First-principles data

Calculations on CuZr2N2S2 [P2/m] with PBEsol yield a volume of 15.1 Å³/atom.
With r2SCAN, we obtain for MgAl3SnN5 [I-4] a volume of 11.7 Å³/atom.
With the study of doping limits (r²SCAN+rVV10, against HSE06's band edges), we obtain for PtCO3 [P21/m] a p-type doping limit above the valence-band top of -1.48 eV and a n-type doping limit below the conduction-band bottom of 0.86 eV.
With HSE06+D3, we obtain for BaAgCuTe2 [P4/nmm] a magnetic moment of 0.00 μB/atom.
With HSE06, we obtain for Zn6GaHfTiO4N5 [Cc] a calculated least direct gap of 3.04 eV, a density of 6.13 g/cm³ and an energy above competing phases of 81 meV/atom.
With r²SCAN+rVV10, we obtain for the (01-11) surface of BaMg2N2 [P-3m1] a surface energy of 0.73 J/m2.
With vdW-DF3-opt2, we obtain for AlGeTe [R-3m] a formation energy of -0.28 eV/atom.
With r²SCAN+rVV10, we obtain for RbPb2BiSe4 [Pmm2] a volume of 30.4 Å³/atom.
With r2SCAN, we obtain for a H_i center in La4Ni17Ru3 [P-62m] a binding energy of one added H atom of 0.29 eV, a volume that one added H atom takes up of -0.2 Å³, a change of the cell's net moment with one H atom added of -3.16 μB and a net moment lost on adding one H atom of 3.16 μB.
With r2SCAN, we obtain for Mn3GaB [Pm-3m] a volume of 13.2 Å³/atom.
With r2SCAN, we obtain for La3Ir4 [R-3] a density of 12.21 g/cm³, an energy above competing phases of 245 meV/atom, a cohesive energy of 6.29 eV/atom and a states at Fermi level of 0.75 per eV per atom.
Calculations on In3GaN4 [Pmn21] with HSE06 yield a calculated band gap of 1.12 eV.
Calculations on YSiTe3 [R-3] with r2SCAN yield a volume of 34.9 Å³/atom.
Calculations on Sc6Nb21C26 [Fm-3m] with LDA yield a shear modulus of 203 GPa and a Young's modulus of 494 GPa.
Calculations on Ba4IrPb12 [Im-3m] with PBEsol yield a density of 10.30 g/cm³, an energy above competing phases of 53 meV/atom and a states at Fermi level of 0.51 per eV per atom.
Calculations on Cs5Nb12O32 [P2/m] with r2SCAN yield a mean surface energy of the equilibrium shape of 0.31 J/m², a share of the equilibrium shape on its main form of face of 67 %, a flatness of the equilibrium shape of 3.61, an elongation of the equilibrium shape of 1.06, a sphericity of the equilibrium shape of 0.67 and a formation energy of a 5 nm particle of -2.761 eV per atom.